First-principles data

compound  system  method  remark  sublimation enthalpy at 298 K [kJ/mol]
solid Ga(C5H7O3)3 (C5H7O3 has SMILES COC(=O)C=C(C)[O-])  molecular crystal, SG P-1, 2 f.u./primitive cell, hypothetical packing modeled on the Al analog  PBE0-D4//rev-vdW-DF2  the same calculation in rev-vdW-DF2 missed its lab check on differences between like compounds  128.1